## Sr2Te5Cl2 [Cmcm]
r²SCAN results
spectral width of the transparent region above the lowest plasmon frequency: 0.00 eV
photon-energy span of the hyperbolic band: 3.38 eV
chroma √(a*² + b*²): 5
CIELAB lightness: 86
redness (a*): -2
color coordinate b*: 4

## NaMgPdAgSb2 [Pmm2]
r2SCAN+rVV10 results
spectral width of the transparent region above the lowest plasmon frequency: 0.00 eV
photon-energy span of the hyperbolic band: 0.00 eV
chroma √(a*² + b*²): 44
CIELAB lightness: 51
redness (a*): 39
color coordinate b*: -19

## SrCuPF [P4/mmm]
r2SCAN+rVV10 results
spectral width of the transparent region above the lowest plasmon frequency: 0.13 eV
photon-energy span of the hyperbolic band: 0.76 eV
chroma √(a*² + b*²): 17
CIELAB lightness: 52
redness (a*): 2
color coordinate b*: -17

## ZnSb3O8 [Immm]
r²SCAN results
spectral width of the transparent region above the lowest plasmon frequency: 2.53 eV
photon-energy span of the hyperbolic band: 0.07 eV
chroma √(a*² + b*²): 10
CIELAB lightness: 26
redness (a*): 1
color coordinate b*: -10

## rock-salt zinc monoselenide
r²SCAN results
spectral width of the transparent region above the lowest plasmon frequency: 1.60 eV
photon-energy span of the hyperbolic band: 0.00 eV
chroma √(a*² + b*²): 6
CIELAB lightness: 65
redness (a*): -3
color coordinate b*: -5

## thulium disulfide (TmS2) [P4/nmm]
r2SCAN+rVV10 results
spectral width of the transparent region above the lowest plasmon frequency: 0.00 eV
photon-energy span of the hyperbolic band: 2.05 eV
chroma √(a*² + b*²): 45
CIELAB lightness: 75
redness (a*): 3
color coordinate b*: 44

## Ca2Hf2ON3 [R-3m]
r²SCAN results
spectral width of the transparent region above the lowest plasmon frequency: 0.99 eV
photon-energy span of the hyperbolic band: 0.00 eV
chroma √(a*² + b*²): 26
CIELAB lightness: 31
redness (a*): 5
color coordinate b*: -25

## Mo3O7F2 [Cmcm]
r²SCAN results
spectral width of the transparent region above the lowest plasmon frequency: 1.04 eV
photon-energy span of the hyperbolic band: 0.32 eV
chroma √(a*² + b*²): 25
CIELAB lightness: 52
redness (a*): 7
color coordinate b*: 24

## LiZrSe2 [P-3m1]
r²SCAN results
spectral width of the transparent region above the lowest plasmon frequency: 0.28 eV
photon-energy span of the hyperbolic band: 0.89 eV
chroma √(a*² + b*²): 17
CIELAB lightness: 62
redness (a*): -14
color coordinate b*: 9

## KSr3Ta4O12 [P4/mmm]
r²SCAN results
spectral width of the transparent region above the lowest plasmon frequency: 3.05 eV
photon-energy span of the hyperbolic band: 0.00 eV
chroma √(a*² + b*²): 90
CIELAB lightness: 61
redness (a*): 52
color coordinate b*: 73

## Ti2O2N [C2/m]
r²SCAN results
spectral width of the transparent region above the lowest plasmon frequency: 0.00 eV
photon-energy span of the hyperbolic band: 0.15 eV
chroma √(a*² + b*²): 11
CIELAB lightness: 52
redness (a*): 1
color coordinate b*: 11

## Na3PdC2 [R-3m]
r²SCAN results
spectral width of the transparent region above the lowest plasmon frequency: 0.40 eV
photon-energy span of the hyperbolic band: 0.13 eV
chroma √(a*² + b*²): 22
CIELAB lightness: 54
redness (a*): -5
color coordinate b*: -22

## Mg14Ti7O12N9 [P-3m1]
r²SCAN results
spectral width of the transparent region above the lowest plasmon frequency: 0.25 eV
photon-energy span of the hyperbolic band: 0.20 eV
chroma √(a*² + b*²): 17
redness (a*): -5
color coordinate b*: -16
solar absorption efficiency of a flat surface: 58 %

## NaSr2Ta3O9 [P-3c1]
r²SCAN results
spectral width of the transparent region above the lowest plasmon frequency: 3.06 eV
photon-energy span of the hyperbolic band: 0.00 eV
chroma √(a*² + b*²): 86
CIELAB lightness: 51
redness (a*): 63
color coordinate b*: 59

## Ca3LaO4 [Pm-3m]
r²SCAN results
spectral width of the transparent region above the lowest plasmon frequency: 3.38 eV
photon-energy span of the hyperbolic band: 0.00 eV
chroma √(a*² + b*²): 68
CIELAB lightness: 36
redness (a*): 64
color coordinate b*: 24

## Na2Ca2N [R-3m]
r2SCAN+rVV10 results
spectral width of the transparent region above the lowest plasmon frequency: 0.00 eV
photon-energy span of the hyperbolic band: 0.28 eV
chroma √(a*² + b*²): 26
CIELAB lightness: 80
redness (a*): 0.00
color coordinate b*: 26

## AgPbO2 [R-3m]
r²SCAN results
spectral width of the transparent region above the lowest plasmon frequency: 0.55 eV
photon-energy span of the hyperbolic band: 0.18 eV
chroma √(a*² + b*²): 1
CIELAB lightness: 53
redness (a*): 0.00
color coordinate b*: -1

## LuMgHf2N4 [I-4m2]
r²SCAN results
spectral width of the transparent region above the lowest plasmon frequency: 0.97 eV
photon-energy span of the hyperbolic band: 0.09 eV
chroma √(a*² + b*²): 30
CIELAB lightness: 34
redness (a*): 16
color coordinate b*: -26

## Mg8Pd9Sn8 [F-43m]
r²SCAN results
spectral width of the transparent region above the lowest plasmon frequency: 0.00 eV
photon-energy span of the hyperbolic band: 0.00 eV
chroma √(a*² + b*²): 54
CIELAB lightness: 90
redness (a*): -10
color coordinate b*: 53

## Sc3O4 [Fd-3m]
r²SCAN results
spectral width of the transparent region above the lowest plasmon frequency: 3.58 eV
photon-energy span of the hyperbolic band: 0.00 eV
chroma √(a*² + b*²): 46
CIELAB lightness: 23
redness (a*): 46
color coordinate b*: -1

## full-Heusler Co2FeGa
r²SCAN results
spectral width of the transparent region above the lowest plasmon frequency: 0.00 eV
photon-energy span of the hyperbolic band: 0.00 eV
chroma √(a*² + b*²): 15
CIELAB lightness: 86
redness (a*): -10
color coordinate b*: 12

## Nb4O3N [Pm-3m]
r²SCAN results
spectral width of the transparent region above the lowest plasmon frequency: 0.00 eV
photon-energy span of the hyperbolic band: 0.00 eV
chroma √(a*² + b*²): 0.0
CIELAB lightness: 92
redness (a*): 0.00
color coordinate b*: 0.0

## Bi2GaS4 [P-4m2]
r²SCAN results
spectral width of the transparent region above the lowest plasmon frequency: 0.00 eV
photon-energy span of the hyperbolic band: 0.42 eV
chroma √(a*² + b*²): 7
CIELAB lightness: 66
redness (a*): -3
color coordinate b*: -6

## CaY6O6N2 [Fm-3m]
r²SCAN results
spectral width of the transparent region above the lowest plasmon frequency: 1.72 eV
photon-energy span of the hyperbolic band: 0.00 eV
chroma √(a*² + b*²): 71
CIELAB lightness: 55
redness (a*): 25
color coordinate b*: 67

## Y2Hg9Ge4F24 [P-1]
r2SCAN+D4 results
spectral width of the transparent region above the lowest plasmon frequency: 3.62 eV
luminous transmittance in daylight (10 nm film): 75 %
photon-energy span of the hyperbolic band: 1.19 eV
chroma √(a*² + b*²): 10
CIELAB lightness: 74
redness (a*): -1

## RbBa3O2 [Cmcm]
r²SCAN results
spectral width of the transparent region above the lowest plasmon frequency: 2.00 eV
photon-energy span of the hyperbolic band: 0.00 eV
chroma √(a*² + b*²): 53
CIELAB lightness: 52
redness (a*): 22
color coordinate b*: 49

## Ca2ThN2 [R-3m]
r2SCAN+rVV10 results
spectral width of the transparent region above the lowest plasmon frequency: 0.48 eV
photon-energy span of the hyperbolic band: 0.00 eV
chroma √(a*² + b*²): 18
CIELAB lightness: 39
redness (a*): 5
color coordinate b*: -17

## NaLi3Cu2Sn2 [I-42d]
r²SCAN results
spectral width of the transparent region above the lowest plasmon frequency: 0.42 eV
photon-energy span of the hyperbolic band: 0.00 eV
chroma √(a*² + b*²): 63
CIELAB lightness: 51
redness (a*): 60
color coordinate b*: -19

## Ba3LaZr2Ti2N8 [Pm]
r2SCAN+rVV10 results
spectral width of the transparent region above the lowest plasmon frequency: 0.00 eV
photon-energy span of the hyperbolic band: 0.16 eV
chroma √(a*² + b*²): 7
CIELAB lightness: 56
redness (a*): -3
color coordinate b*: -6

## yttrium disulfide (YS2) [P4/nmm]
r²SCAN results
spectral width of the transparent region above the lowest plasmon frequency: 0.00 eV
photon-energy span of the hyperbolic band: 1.98 eV
chroma √(a*² + b*²): 45
CIELAB lightness: 72
redness (a*): 8
color coordinate b*: 45

## MgHf3CN3 [Pm-3m]
r²SCAN results
spectral width of the transparent region above the lowest plasmon frequency: 0.00 eV
photon-energy span of the hyperbolic band: 0.00 eV
chroma √(a*² + b*²): 12
CIELAB lightness: 46
redness (a*): 8
color coordinate b*: -9

## Li16Cu5Al11 [I-43m]
r²SCAN results
spectral width of the transparent region above the lowest plasmon frequency: 0.00 eV
photon-energy span of the hyperbolic band: 0.00 eV
chroma √(a*² + b*²): 33
CIELAB lightness: 64
redness (a*): 28
color coordinate b*: -17